Simulation summary

When gaseous LaCp2H (name: bis(cyclopentadienyl)hydridolanthanum) is calculated with ωB97M-V without VV10//ωB97X-D3(BJ) (remark: not checked against measurements), the mean static electronic polarizability ⟨α⟩ is 22.9 Å3.
When gaseous NbF5(NCMe) (name: (acetonitrile)pentafluoroniobium) is calculated with ωB97M-V without VV10//ωB97X-D3(BJ) (remark: not checked against measurements), the mean static electronic polarizability ⟨α⟩ is 10.7 Å3.
When gaseous Mo(CO)4(py) (name: tetracarbonyl(pyridine)molybdenum) is calculated with ωB97M-V without VV10//ωB97X-D3(BJ) (remark: not checked against measurements), the mean static electronic polarizability ⟨α⟩ is 26.3 Å3.
When gaseous LaCl3(thf) (name: trichloro(tetrahydrofuran)lanthanum) is calculated with ωB97M-V without VV10//ωB97X-D3(BJ) (remark: not checked against measurements), the mean static electronic polarizability ⟨α⟩ is 20.3 Å3.
We ran ωB97M-V without VV10//ωB97X-D3(BJ) on gaseous Ir(iPr-amd)(C2H4) (name: (N,N'-diisopropylacetamidinato)(ethylene)iridium) (remark: not checked against measurements) and found that its mean static electronic polarizability ⟨α⟩ is 26.7 Å3.